[DFT-HSE06] rhombohedral HfZn3Ga3 (space group R-3m, rhombohedral): density of states within about 0.4 eV of the Fermi level = 0.232 states/eV per atom, shear modulus (Hill average) = 49.94 GPa, Young's modulus (Hill average) = 124.4 GPa, elastic constant C11 = 183.1 GPa, elastic constant C12 = 52.88 GPa, elastic constant C13 = 30.27 GPa